DFT results

Within r²SCAN, ordered W0.25Mo0.75S2 [P-6m2, #187] (ε = +1.5% along [11-20], all other strain components zero) (remark: doubtful) is found to have an effective mass of electrons of 0.63 m_e.
Within SevenNet-0 (machine-learned potential), MoFeB [Fmmm, #69] is found to have a ΔE_f of -0.26 eV per atom.
Within r²SCAN, W7Mo [P-4m2] (+1% uniaxial strain along [110]) is found to have a computed bandgap energy of 0.00 eV.
Within WC, HfZrTiN3 [P3m1, #156] (+3% biaxial strain parallel to (0001)) is found to have an electronic density of states near the Fermi level (within about 0.2 eV) of 0.345 states/eV per atom.
Within SevenNet-l3i5 (machine-learned potential), RuPtCu2Al8 [C2] is found to have a ΔE_f of -0.47 eV per atom.
Within LDA, ordered Si0.5Ge0.5 [R-3m, #166] (-1.5% biaxial strain in (11-20), no Poisson relaxation) is found to have a computed bandgap energy of 0.32 eV. Experimentally, Si0.5Ge0.5 (alloy, amorphous) has an optical gap of 1.43 eV (film, hydrogenated a-Si,Ge:H, about 50 at.% Ge, magnetron sputtered, Tauc plot).
MnFePt6 [Fm-3m] was studied in r²SCAN, where its net spin moment equals 1.20 μ_B/atom.
Within PBE0@PBE, paraelectric LiNbO3 [R-3c] is found to have a computed bandgap energy of 5.13 eV. Experimentally, LiNbO3 (R3c) has a band gap of 4.0 eV (approximate).